## TiMoWO9 (P4mm)
r2SCAN meta-GGA results
V/N: 14 Å³/atom

## Fr2MnCl4 (I4/mmm), Se_Cl defect (next to 2 Mn), sublattice concentration 1/16
r2SCAN meta-GGA results
remark: doubtful: it includes the strain energy of another functional's geometry
substitutional energy: 3.2 eV

## Mg5AgIn4 (P4/mmm), neutral In vacancy (site 2 of 2), 40-atom cell
N12 results
density of states within about 0.4 eV of the Fermi energy: 0.371 states/eV per atom

## Pb8Sn2S5Se5 (P-1), Ga substituting for Sn, 1 in 4
DFT-LDA results
remark: doubtful: it includes the strain energy of another functional's geometry
substitutional energy: 0.4 eV

## ordered Hg0.25Zn0.75S (P3m1), (11-20) facet, 9.6 Å slab
DFT (PBEsol) results
ionization energy: 5.9 eV

## ordered Cs2S0.5Te0.25Se0.25 (C2/m)
B3PW91 results
computed band gap: 3.1 eV

## ScRu2P2 (I4/mmm)
DFT (PBEsol) results
density of states within about 0.4 eV of the Fermi energy: 0.390 states/eV per atom

## GeC (germanium carbide) (P2/m), 2D form, 3L
DFT-LDA results
vacuum work function: 4.6 eV

## RuCrP2 (Pmc21), (0 1 0) facet, 12.2 Å slab
vdW-DF3-opt1 results
vacuum work function: 4.5 eV

## tetragonal molybdenum digermanide, Pb_Mo defect, 20% Pb doping
mBEEF results
density of states within about 0.4 eV of the Fermi energy: 0.421 states/eV per atom

## BaGaAlTe4, (100) film, about 8 Å thick (on the ordered crystal's own axes), with S for the outermost Te
TASK results
ionization energy: 5.7 eV

## Sc3Mn2IrGe3 (Amm2)
r2SCAN meta-GGA results
E_form: -0.8 eV/atom

## ordered K0.2Na0.8I (Immm)
DFT (PBEsol) results
lowest ω_opt(Γ) (< 0 if imaginary): 31.37 1/cm

## ordered Cs0.5Rb0.5BiS2 (C2), (1 0 0) facet, 7.8 Å slab
DFT-LDA results
remark: doubtful: it includes the strain energy of another functional's geometry
surface energy γ: 0.2 J m-2

## W2As3 (C2/m), Co_W defect (6-fold site), sublattice concentration 1/12
DFT (PBEsol) results
substitutional energy: 0.3 eV

## Hf4AuZn3 (Pmm2), Zr substituting for Hf (next to 2 Au, 6 Hf and 5 Zn), 1 in 16
MS1 results
remark: doubtful: it includes the strain energy of another functional's geometry
substitutional energy: -0.2 eV

## InAl2P2As (P63mc), (10-10) facet, 6.9 Å slab
HISS results
conduction band minimum below the vacuum level: 3.7 eV

## Y8C3NSe4 (R-3m), Zr_Y defect (next to 2 C and 1 N), 12.5% Zr doping
HSE06 hybrid DFT results
density of states within about 0.4 eV of the Fermi energy: 0.222 states/eV per atom

## TaOI2 (C2/m)
rVV10 results
remark: doubtful
hole effective mass (harmonic mean over directions): 1.786 mₑ

## ordered Hf0.2Zr0.6Ti0.2N (I4mm), F_N defect (next to 4 Hf and 2 Zr), sublattice concentration 1/25
r²SCAN+D3(BJ) results
density of states within about 0.4 eV of the Fermi energy: 0.365 states/eV per atom

## Y2Pd2In (P4/mbm), (1 0 0) facet, 15.3 Å slab
MS-B86bl results
remark: doubtful
density of states within about 0.2 eV of the Fermi energy: 0.600 states/eV per atom

## orthorhombic cadmium stannate, vanadium-on-Sn substitution, sublattice concentration 1/4
r²SCAN+rVV10 results
net spin magnetisation per cell: 1 μ_B
maximum atom-resolved spin moment: 0.859 μ_B

## BaFeCoP2 (I-4m2)
DFT (PBEsol) results
incompressibility: 102 GPa

## GdFe2B2 (I4/mmm), (1 0 1) facet, 13.4 Å slab
HSEsol results
computed band gap: 0.0 eV

## Pd5Al2 (C2/c)
PET-MAD-S 1.6 (machine-learned potential) results
remark: without LO-TO splitting
highest phonon wavenumber at q = 0 (without LO–TO splitting): 305 1/cm

## Ti3MoSi4 (Cmc21), neutral Mo vacancy, 32-atom cell, from the pure elements
vdW-DF-C09 results
remark: doubtful: it includes the strain energy of another functional's geometry
E_f: 1.7 eV

## InSnSb (P3m1), Pb substituting for In, 1 in 9
OFR2 results
remark: doubtful
density of states within about 0.4 eV of the Fermi energy: 0.498 states/eV per atom

## SnZnSSe, Br_Se defect in a sheet, 25% Br doping
DFT-LDA results
remark: doubtful
vacuum work function: 5.1 eV

## ZrTaNi4 (F-43m)
RPA@PBEsol results
remark: doubtful: it includes the strain energy of another functional's geometry
E_form: -0.3 eV/atom

## Zr4Co7Ge6 (Im-3m), Sn substituting for Ge, 1 in 12
HSEsol results
density of states within about 0.4 eV of the Fermi energy: 0.408 states/eV per atom

## full-Heusler FeCo2Ga, Sc_Fe defect, sublattice concentration 1/8
DFT (PBEsol) results
density of states within about 0.4 eV of the Fermi energy: 0.478 states/eV per atom
spin polarization near the Fermi level: 2.36 %
net spin magnetisation per cell: 35.14 μ_B
maximum atom-resolved spin moment: 2.797 μ_B

## chalcopyrite copper gallium diselenide
DFT (PBEsol) results
second-order elastic constant C44: 42.09 GPa
polycrystalline Poisson's ratio ν (Hill average): 0.310
vL (polycrystal): 4.458 km/s
shear sound speed (polycrystalline): 2.339 km/s
elastic Debye temperature θD: 280.0 K
experiment: Debye temperature = 275 K (chalcopyrite)